orthorhombic CaCl2 (Pnnm, No. 58) by GGA-PBEsol -> ΘD (elastic) 258.2 K
Al3PSb2 (Imm2, No. 44) by PET-OMAD-S (machine-learned potential) -> ΘD (elastic) 321.5 K
Ag2AlCu (P3m1, No. 156) by r²SCAN -> ΘD (elastic) 279.8 K
MnP-type PtSi by GGA-PBEsol -> ΘD (elastic) 339.6 K